DFT results

- hafnon (HfSiO4), Si_Hf-B_Si pair, defect charge -1, Cs point symmetry: PBEsol at r²SCAN's lattice mean distance from B to 2 O neighbours (for the defect's B, 96-site cell, one k-point) 1.455 Å